DFT results

DFT-r2SCAN run on CdZn2Se3, neutral Cd-site vacancy in a sheet, supercell size: 36 atoms finished: height difference Δz between the highest and lowest atoms = 3.265 angstrom, maximum host-atom displacement Δr_max = 0.392 angstrom
DFT-r2SCAN run on In2SSeTe, neutral In-site vacancy (5-fold site) in a sheet, supercell size: 35 atoms (remark: doubtful: the cells may differ in a second way, such as a distortion that only some of them made, so their differences needn't come from the stated change) finished: height difference Δz between the highest and lowest atoms = 6.738 angstrom, average outward breathing displacement of the defect's nearest neighbours = -0.283 angstrom, maximum host-atom displacement Δr_max = 1.709 angstrom
DFT-HSE06 run on Sn2PtS4Se2, neutral S vacancy (site 2 of 4) in a sheet, 27-atom cell finished: height difference Δz between the highest and lowest atoms = 3.384 angstrom, average outward breathing displacement of the defect's nearest neighbours = 0.112 angstrom, maximum host-atom displacement Δr_max = 0.544 angstrom
DFT-r2SCAN run on Ta2W2MoS10, neutral S-site vacancy (next to 1 Ta and 2 W) in a sheet, supercell size: 30 atoms finished: height difference Δz between the highest and lowest atoms = 3.321 angstrom, average outward breathing displacement of the defect's nearest neighbours = -0.020 angstrom, maximum host-atom displacement Δr_max = 0.121 angstrom